Zr6BiSb2O6 (space group Fmmm)
functional: r2SCAN
mean nearest-neighbour (NN) distance of antimony for a coordination number of 22: 3.432 Å